First-principles data

- AgBeGaTe3 [Cc]: r2SCAN+rVV10 energy of formation -0.3 eV/atom
- ZrTe2O8 [#15]: r2SCAN energy of formation -1.7 eV/atom
- TiCu2Cs2GeS6 [#5]: r2SCAN+rVV10 energy of formation -1.0 eV/atom
- SnGa16Co15 [#225]: r2SCAN energy of formation -0.1 eV/atom
- HgBa2O3 [#71]: r2SCAN energy of formation -2.0 eV/atom
- GaInO3 [#33]: r2SCAN energy of formation -1.9 eV/atom
- Y3InAs2Te2 [R3m]: r2SCAN energy of formation -1.4 eV/atom
- Hg7WAs7P6 [#146]: r2SCAN+rVV10 energy of formation 0.2 eV/atom
- Ho2Ba3O5Cl2 [#139]: r2SCAN energy of formation -3.4 eV/atom
- OsWSi [#216]: r2SCAN energy of formation -0.2 eV/atom
- sodium bismuth disulfide [#15]: r2SCAN+rVV10 energy of formation -0.9 eV/atom
- Lu3Hf2N5 [I4/mmm]: r2SCAN energy of formation -2.0 eV/atom
- AgBa2Li3Te4 [#26]: r2SCAN+rVV10 energy of formation -1.4 eV/atom
- Bi8Ni6Sc6Y3CaK3Se3 [#156]: r2SCAN+rVV10 energy of formation -1.0 eV/atom
- Mn3CaO6 [#14]: r2SCAN+U energy of formation -2.3 eV/atom
- DyCaCsSe3 [#14]: r2SCAN energy of formation -2.1 eV/atom
- Al2Ni2NaSbSi2O12 [#2]: r2SCAN+U energy of formation -2.5 eV/atom
- TaYSrBaO6 [#7]: r2SCAN energy of formation -3.5 eV/atom
- Mn4PbSr3O10 [#31]: r2SCAN+U energy of formation -2.4 eV/atom
- lead fluoride iodide [#129]: vdW-DF3-opt2 energy of formation -1.6 eV/atom
- B1 scandium(III) nitride: r2SCAN energy of formation -2.2 eV/atom; vs expt.: formation enthalpy = -75 kcal/mol (298 K)
- ZnAl2S4 [I-4]: r2SCAN energy of formation -1.2 eV/atom
- Sn8Zn7Cu15PbLiS32 [#1]: r2SCANh energy of formation -0.6 eV/atom
- MgCs2Cl4 [#139]: r2SCAN energy of formation -2.3 eV/atom